| Crystal | Symmetry | System | Functional | Work function [eV] |
|---|---|---|---|---|
| Pt2Er3 | R-3, #148 | (0001) slab | DFT (r2SCAN) | 3.40 |
| epsilon-ZrH2 | - | (112) slab | r2SCAN+rVV10 | 3.14 |
| Au5Ba4Cs | Cmcm, #63 | (010) slab | DFT (PBE) | 1.99 |
| ZnBa | Pm-3m, #221 | (211) slab | DFT (PBE) | 2.49 |
| SnNbSb | Fmmm, #69 | (111) slab | r2SCAN+rVV10 | 4.16 |
| NbNi3 | Pmmn | (010) surface, no spin | DFT (PBE) | 4.73 |
| PdRhAs | Pnma, #62 | (001) slab | r2SCAN+rVV10 | 4.76 |
| VSb2 | I4/mcm, #140 | (110) slab | DFT (PBE) | 4.57 |